Task: estimate the rev-vdW-DF2 result for N₂H₄* → 2 NH₂* on (CH₃)₃CN-precovered Mo(110) (2.9 (CH₃)₃CN/nm²) (1.75 nm² cell) (remark: not checked against measurements).
Answer: reaction energy (each species adsorbed separately) -2.85 eV

Q: What does RPBE//r2SCAN+rVV10 give for the reaction OH* + tBuOH → OtBu* + H2O (surface group's replacement) on hydroxylated hexagonal La₂O₃(0001) (10.0 OH nm⁻²) (1.20 nm² cell) (remark: not checked against measurements; the product isn't quite the equation's)?
A: The reaction energy (from the separated reactants to the separated products) is 0.71 eV, the reaction energy (from the separated reactants to the adsorbed products, before desorption) is 0.27 eV and the desorption energy of the gaseous product is 0.44 eV.

Task: estimate the r2SCAN on r2SCAN+rVV10 geometries result for the reaction Hf-O + NH3 → Hf-NH2 + H-O of one molecule with one Hf-O bond in Hf₂Si₂O₅N₂ (amorphous) (lowest found in a search over such bonds) (remark: the same calculation in r2SCAN+rVV10 missed its lab check on reaction energies; a learned potential made the glass; the search is unsure in glasses with a metal; the attacked bond doesn't fully break).
Answer: reaction energy (from the free gas and the empty glass, negative if favourable) -1.25 eV

Task: estimate the r2SCAN+rVV10 result for the reaction Si-C + HCl → Si-Cl + H-C of one molecule with one Si-C bond in amorphous SiC:H with a hydrogen content of 42 at.% (simulation cell Si₄₀C₄₄H₆₀) (at one 1.89 Å bond picked for a low product, with the attacked Si bonded to 4 C, and the leaving C to 1 H and 3 Si at angles of 84°, 113° and 116° to the bond) (remark: this method missed its lab check on reaction energies; the glass is a bond-switching model).
Answer: reaction energy (from the free gas and the empty glass, negative if favourable) -1.66 eV

Q: What does rev-vdW-DF2 give for the dissociation of adsorbed NHN into adsorbed NH and N on Rh(100) (remark: not checked against measurements)?
A: The reaction energy (each species adsorbed separately) is -0.95 eV.

Task: estimate the RPBE//rev-vdW-DF2 result for *Si₃H₈ decomposition to *SiH₃SiH₂ + *SiH₃ over the Si-terminated (111) facet of NiSi₂ already covered by 15.6 Ni adatoms per nm² (1.15 nm² cell) (remark: not checked against measurements; an adsorbate has partly split; it may split as it lands).
Answer: reaction energy (each species adsorbed separately) -1.04 eV

Q: What does RPBE//rev-vdW-DF2 give for CH₂CHCHCH(ads) → CHCHCHCH(ads) + H(ads) on HfN(100) with mixed Hf/N termination (remark: not checked against measurements)?
A: The reaction energy (each species adsorbed separately) is 0.17 eV.

Q: What does r2SCAN+rVV10 give for the reaction O-H* + O-SiHMe(OEt)* → (O)2SiHMe* + EtOH (later ligand exchange; following O-H* + SiHMe(OEt)2 → O-SiHMe(OEt)* + EtOH; the grafted Si is bonded to one O of the surface) on a-SiO₂ slab with a surface OH concentration of 4.1 per nm² (1.45 nm² cell) (remark: not checked against measurements; one patch of a glass that a learned potential made; the reference surface relaxed to a lower form)?
A: The reaction energy (to the separated products) is 0.89 eV, the reaction energy (to the adsorbed products, before desorption) is 0.44 eV and the desorption energy of the gaseous product is 0.45 eV.

Task: estimate the r2SCAN+rVV10 result for the reaction SiH4(g) + H* → SiH3* + H2(g) (exchange with a surface group; the molecule's H atom bonds to the surface group's H atom, and the rest of the molecule stays on the surface) at a surface P atom on InP(001)-(2×2), H-covered (one H on each dimer, 1.39 nm² cell) (remark: not checked against measurements).
Answer: reaction energy (from the separated reactants to the separated products) -0.13 eV, reaction energy (from the separated reactants to the separated products, at the best site found) -0.33 eV and reaction energy (from the separated reactants to the adsorbed products, before desorption) -0.16 eV

Task: estimate the rev-vdW-DF2 result for the reaction Si₂H₆* + F* → SiH₃SiH₂* + HF* on Ir(211) precovered with 12.8 F per nm² (1.09 nm² cell) (remark: not checked against measurements; the layer rearranges into a higher form than its reference, and a lower one may exist; a pose with a barely broken bond is lower; an adsorbed state may be short-lived; it may split as it lands; an adsorbate has partly split).
Answer: reaction energy (each species adsorbed separately) -1.68 eV

Task: estimate the rev-vdW-DF2 on r2SCAN+rVV10 geometries result for the reaction Ta-O + H2S → Ta-SH + H-O of one molecule with one Ta-O bond in Ta₂O₅ (amorphous) (at one 1.94 Å bond picked for a low product, with the attacked Ta bonded to 6 O, and the leaving O to 2 Ta at an angle of 133° to the bond) (remark: the same calculation in r2SCAN+rVV10 missed its lab check on reaction energies; a learned potential made the glass; other bonds change too; the search is unsure in glasses with a metal; the attacked bond doesn't fully break).
Answer: reaction energy (from the free gas and the empty glass, negative if favourable) 0.01 eV

Q: What does rev-vdW-DF2//r2SCAN+rVV10 give for the etch step (*N)2(*NH)Si(OH) + H2O(g) + H2O(g) → (*N)2Si(OH)2···*NH2 + H2O(g) (H2O adding across the Si-N back bond (to *NH), with a second H2O as the proton's relay) on amorphous Si3N4 with 4.3 NH2 and 4.3 NH per nm² (at the Si that starts bonded to O at 1.64, N at 1.71, N at 1.79 and N at 1.86 Å, 1.16 nm² cell) (remark: not checked against measurements; its edge-sharing tetrahedra may be unusually reactive; one patch of a glass that a learned potential made; one site of one small amorphous model; other bonds change too; the surface is metastable, as it has a lower form)?
A: The reaction energy (from the separated reactants to the separated products) is -2.34 eV, the reaction energy (from the separated reactants to the adsorbed products, before desorption) is -3.00 eV and the desorption energy of the gaseous product is 0.66 eV.